Calculations on the Ag_{Al} defect in gahnite (ZnAl₂O₄) (6.25% Ag doping) with r²SCAN yield a net μ_spin per cell of 2 Bohr magnetons and a largest local magnetic moment (spin contribution) of 0.769 Bohr magnetons.